First-principles data

[PBEsol] C_i at the 52.2° Σ75 (3 -4 0)/(2 -11 10) asymmetric GB in NiAl (CsCl type), position 2 in the MLIP stability order of 108 sites (most stable = 1), coverage of 0.81 solute atoms per nm² (remark: not checked against measurements; may depend on the cell's size): segregation energy from its most stable site in bulk NiAl (negative if bound) = -1.79 eV